W-substituted R3m InGaZnO4 (Ga-site fraction 4%, dopant density 4.9×10²⁰ cm⁻³) (separate Ga and Zn layers, neutral dopants (periodic supercell), pristine r2SCAN lattice, site symmetry 3m, spin-orbit coupling excluded) was studied in r2SCAN (remark: the same calculation in HSE06 missed its lab check; another form is close in energy, and other methods may prefer it), where its EF − EV equals 2.545 eV, its doping-induced increase in optical bandgap equals 0.801 eV, its optical effective mass of electrons m*_opt equals 0.359 m0 and its ωp (unscreened) equals 1.37 eV. MgZnO2:Ga (space group Pmc2₁) with Ga substituting 6.25% of Mg, [Ga_Mg] = 1.3×10²¹ cm⁻³ (atomically ordered alloy, neutral dopants on a regular lattice, r2SCAN cell of the dopant-free crystal, SOC off) was studied in r2SCAN (remark: the same calculation in HSE06 missed its lab check), where its EF − EV equals 3.609 eV, its doping-induced increase in optical bandgap equals 0.964 eV, its optical effective mass of electrons m*_opt equals 0.510 m0 and its ωp (unscreened) equals 1.89 eV. Within TASK on r2SCAN geometries, heavily doped AlP (F-43m) with 3.12% substitution of P by Se ([Se] = 7.6×10²⁰ cm⁻³) (regularly spaced neutral dopants, constrained to the pristine r2SCAN cell, no SO coupling) (remark: the same calculation in HSE06 missed its lab check) is found to have an EF − EV of 2.822 eV, an optical effective mass of electrons m*_opt of 0.396 m0 and an ωp (unscreened) of 1.63 eV. Within TASK on r2SCAN geometries, MgZnO2 (Pmc21) with Si on 6.25% of the Mg sites (1.3×10²¹ cm⁻³) (ordered alloy, periodic array of neutral dopants, at the undoped r2SCAN lattice, no spin-orbit coupling) (remark: the same calculation in HSE06 missed its lab check) is found to have an EF − EV of 4.961 eV, a doping-induced increase in optical bandgap of 1.207 eV, an optical effective mass of electrons m*_opt of 0.607 m0 and an ωp (unscreened) of 2.45 eV. Within LAK on r2SCAN geometries, cubic ZnS (F-43m) with Br on 1.56% of the S sites (4.0×10²⁰ cm⁻³) (periodic array of neutral dopants, at the undoped r2SCAN lattice, no spin-orbit coupling) (remark: the same calculation in HSE06 missed its lab check) is found to have an EF − EV of 3.847 eV, a doping-induced increase in optical bandgap of 0.719 eV, an optical effective mass of electrons m*_opt of 0.379 m0 and an ωp (unscreened) of 1.20 eV. Within r2SCAN, MgZnO2 (Pmc21) with Al on 3.12% of the Zn sites (6.6×10²⁰ cm⁻³) (ordered alloy, periodic array of neutral dopants, at the undoped r2SCAN lattice, no spin-orbit coupling) (remark: the same calculation in HSE06 missed its lab check) is found to have an EF − EV of 3.381 eV, a doping-induced increase in optical bandgap of 0.731 eV, an optical effective mass of electrons m*_opt of 0.440 m0 and an ωp (unscreened) of 1.44 eV. Within r2SCAN, α-Ga2O3 (R-3c) doped with Zr on 3.12% of the Ga sites (1.3×10²¹ cm⁻³) (regularly spaced neutral dopants, constrained to the pristine r2SCAN cell, no SO coupling) (remark: the same calculation in HSE06 missed its lab check) is found to have an EF − EV of 4.870 eV, an optical effective mass of electrons m*_opt of 0.459 m0 and an ωp (unscreened) of 1.97 eV. heavily doped AlP (F-43m) with 3.12% substitution of P by Te ([Te] = 7.6×10²⁰ cm⁻³) (regularly spaced neutral dopants, constrained to the pristine r2SCAN cell, no SO coupling) was studied in HSE06 on r2SCAN geometries (remark: this method missed its lab check; the Fermi level is uncertain), where its EF − EV equals 2.572 eV.